DFT (r2SCAN) gives orthorhombic CuGa3O6 in Pna21 a largest atomic moment of 1.03 μB, a magnetisation of 0.00 T and a lead of parallel spins over the best other order of -5 meV per magnetic atom.
r2SCAN+U predicts that monoclinic Ni2CoMoO6 in C2/m has a largest atomic moment of 2.50 μB, a magnetisation of 0.00 T and a lead of parallel spins over the best other order of -80 meV per magnetic atom.
r2SCAN+U predicts that monoclinic CsMnIO6 in P21/m (remark: the magnetic order is undecided) has a largest atomic moment of 2.65 μB, a magnetisation of 0.27 T, a size of the spin polarisation at Fermi level of 69 % and a lead of parallel spins over the best other order of 0.0 meV per magnetic atom.
DFT (r2SCAN) predicts that orthorhombic LaMn2PN in Cmcm has a largest atomic moment of 3.05 μB, a magnetisation of 0.00 T, a size of the spin polarisation at Fermi level of 0.00 % and a lead of parallel spins over the best other order of -284 meV per magnetic atom.
DFT (r2SCAN) predicts that orthorhombic Sr3WTe5 in Pmmm (remark: the magnetic order is undecided) has a largest atomic moment of 1.73 μB, a magnetisation of 0.00 T, a size of the spin polarisation at Fermi level of 0.00 % and a lead of parallel spins over the best other order of -3 meV per magnetic atom.
DFT (r2SCAN) predicts that KTi(CN2)2 in P-3m1 (remark: the magnetic order is undecided) has a largest atomic moment of 0.74 μB, a magnetisation of 0.11 T and a lead of parallel spins over the best other order of 0.0 meV per magnetic atom.
r2SCAN+rVV10 gives rhombohedral Mn2GeTaSe6 in R-3 a largest atomic moment of 4.37 μB, a magnetisation of 0.00 T and a lead of parallel spins over the best other order of -45 meV per magnetic atom.
DFT (r2SCAN) gives cubic V5Fe2Si in Pn-3m a largest atomic moment of 1.90 μB, a magnetisation of 0.34 T and a size of the spin polarisation at Fermi level of 21 %.
revTPSS predicts that cubic Fe4Ga3Ge in Im-3m has a largest atomic moment of 0.39 μB, a magnetisation of 0.18 T, a size of the spin polarisation at Fermi level of 67 % and a lead of parallel spins over the best other order of 10 meV per magnetic atom.
r2SCAN+rVV10 gives MnSb2Se5 in P21/m (remark: the magnetic order is undecided) a largest atomic moment of 3.44 μB, a magnetisation of 0.17 T, a size of the spin polarisation at Fermi level of 63 % and a lead of parallel spins over the best other order of 1 meV per magnetic atom.
DFT (r2SCAN) gives tetragonal Fe3Ti2N3 in I4/mmm a largest atomic moment of 3.08 μB, a magnetisation of 1.16 T, a size of the spin polarisation at Fermi level of 24 % and a lead of parallel spins over the best other order of 11 meV per magnetic atom.
DFT (r2SCAN) predicts that monoclinic CaTiSe2 in P2/c has a largest atomic moment of 1.28 μB and a size of the spin polarisation at Fermi level of 20 %.
r2SCAN+rVV10 predicts that orthorhombic NbFeNiAs in Pnma has a largest atomic moment of 2.59 μB, a magnetisation of 0.00 T, a size of the spin polarisation at Fermi level of 0.00 % and a lead of parallel spins over the best other order of -9 meV per magnetic atom.
r2SCAN+D4 gives FeVS2Cl2 in Cc a largest atomic moment of 3.49 μB, a magnetisation of 0.00 T and a lead of parallel spins over the best other order of -134 meV per magnetic atom.
r2SCAN+U+rVV10 gives triclinic Cu2NiO3 in P-1 a largest atomic moment of 1.66 μB, a magnetisation of 0.00 T and a lead of parallel spins over the best other order of -75 meV per magnetic atom.
As measured, NiF2 (tetragonal, P42/mnm) has an ordered moment of 2 μB (for Ni, 23 K). r2SCAN+rVV10 gives orthorhombic NiF2 in Pbcn a largest atomic moment of 1.70 μB, a magnetisation of 0.00 T and a lead of parallel spins over the best other order of -28 meV per magnetic atom.
DFT (r2SCAN) gives monoclinic Ti4BeB2 in P21/c a largest atomic moment of 0.30 μB, a magnetisation of 0.00 T, a size of the spin polarisation at Fermi level of 0.00 % and a lead of parallel spins over the best other order of -6 meV per magnetic atom.
r2SCAN+U predicts that tetragonal SrCrO2 in P4/mmm has a largest atomic moment of 2.82 μB, a magnetisation of 0.00 T and a lead of parallel spins over the best other order of -265 meV per magnetic atom.
r2SCAN+U+rVV10 predicts that triclinic GeW2O7 in P-1 (remark: the magnetic order is undecided) has a largest atomic moment of 0.90 μB, a magnetisation of 0.00 T and a lead of parallel spins over the best other order of -15.4 meV per magnetic atom.
DFT (r2SCAN) gives orthorhombic MnTh2N3 in Immm a largest atomic moment of 2.39 μB, a magnetisation of 0.00 T, a size of the spin polarisation at Fermi level of 0.00 % and a lead of parallel spins over the best other order of -75 meV per magnetic atom.
DFT (r2SCAN) gives orthorhombic V2RuAg in Cmmm a largest atomic moment of 1.32 μB, a magnetisation of 0.00 T, a size of the spin polarisation at Fermi level of 0.00 % and a lead of parallel spins over the best other order of -35 meV per magnetic atom.
DFT (r2SCAN) predicts that monoclinic Co6B in P21/m (remark: the magnetic order is undecided) has a largest atomic moment of 2.07 μB, a magnetisation of 1.63 T, a size of the spin polarisation at Fermi level of 66 % and a lead of parallel spins over the best other order of 0.0 meV per magnetic atom.
DFT (r2SCAN) gives Cr2Co4P3 in P-6 (remark: the magnetic order is undecided) a largest atomic moment of 2.67 μB, a magnetisation of 0.33 T, a size of the spin polarisation at Fermi level of 3 % and a lead of parallel spins over the best other order of -56 meV per magnetic atom.
DFT (r2SCAN) predicts that Mg11Ni2Mn7Ge10O40 in R-3m has a largest atomic moment of 4.13 μB, a magnetisation of 0.00 T and a lead of parallel spins over the best other order of -50 meV per magnetic atom.